Compound	System	Method	Remark	Result
Si(001)-(2×1):Cl surface, apart from the reacting sites	reaction SiH2Cl2(g) → SiH2Cl* + Cl* (dissociative adsorption) at the two atoms of one dimer (bare Si and bare Si), 2.36 nm² simulation cell	transition-state theory on rev-vdW-DF2//r²SCAN+rVV10	r2SCAN+rVV10 missed its lab check on barriers	decadic logarithm of the rate per available site in 1/s, from the gas phase over the barrier, at 1 Torr and 400 °C 4.1; decadic logarithm of the rate per available site in 1/s, from the gas phase over the barrier, at 1 Torr and 600 °C 3.5; decadic logarithm of the rate per available site in 1/s, from the gas phase over the barrier, at 1 Torr and 800 °C 3.1; decadic logarithm of the rate per available site in 1/s, from the gas phase over the barrier, at 1 Torr and 1000 °C 2.9; log10 of the surface reaction rate constant in s⁻¹, starting from the adsorbed state, at 400 °C 11.1; log10 of the surface reaction rate constant in s⁻¹, starting from the adsorbed state, at 600 °C 11.4
OH-terminated α-cristobalite SiO2(101), 4.9 single SiOH/nm²	reaction O-H* + BBr3 → O-BBr2* + HBr (first ligand exchange), 1.63 nm² simulation cell	transition-state theory on ωB97M-V//r²SCAN+rVV10 with a CCSD(T) cluster correction	r2SCAN+rVV10 missed its lab check on barriers	decadic logarithm of the rate per available site in 1/s, from the gas phase over the barrier, at 1 Torr and 200 °C 4.4; decadic logarithm of the rate per available site in 1/s, from the gas phase over the barrier, at 1 Torr and 300 °C 3.6; decadic logarithm of the rate per available site in 1/s, from the gas phase over the barrier, at 1 Torr and 400 °C 3.1; log10 of the surface reaction rate constant in s⁻¹, starting from the adsorbed state, at 100 °C 8.1; log10 of the surface reaction rate constant in s⁻¹, starting from the adsorbed state, at 200 °C 9.0; log10 of the surface reaction rate constant in s⁻¹, starting from the adsorbed state, at 300 °C 9.6
dimerized Si0.5Ge0.5(100)-(2×1) with all dimer atoms singly capped by hydrogen	etch step (*Ge)Si(OH)3 + H2O(g) → *GeH + Si(OH)4(g) (H2O breaking the last Si-Ge back bond; once the site has reacted with 2 H2O), reacting Si initially has nearest neighbors O at 1.63, 1.64 and 1.64 Å and Ge at 2.39 Å and loses its bond to the one at 2.39 Å, 1.22 nm² cell	transition-state theory on r²SCAN+rVV10	this method missed its lab check on barriers; one random arrangement of the alloy	log base 10 of the number of barrier crossings per second per open site from the gas at 25 °C and 1 Torr -10.9; log base 10 of the number of barrier crossings per second per open site from the gas at 250 °C and 1 Torr -5.6; log base 10 of the number of barrier crossings per second per open site from the gas at 600 °C and 1 Torr -2.7; log10 k (k in s⁻¹, reaction from the adsorbed state, 25 °C) -7.8; log10 k (k in s⁻¹, reaction from the adsorbed state, 250 °C) 0.5; log10 k (k in s⁻¹, reaction from the adsorbed state, 600 °C) 4.8
otherwise H-passivated 4H-SiC(0001)	reaction H(g) + CH3* → CH4(g) (abstraction by a radical) at a surface Si atom, H adsorbed on a neighbouring Si atom, 0.98 nm² slab cell	transition-state theory on RPBE//r²SCAN+rVV10	r2SCAN+rVV10 missed its lab check on barriers	decadic logarithm of the rate per available site in 1/s, from the gas phase over the barrier, at 1 Torr and 1100 °C 2.8; decadic logarithm of the rate per available site in 1/s, from the gas phase over the barrier, at 1 Torr and 1350 °C 3.3; decadic logarithm of the rate per available site in 1/s, from the gas phase over the barrier, at 1 Torr and 1600 °C 3.7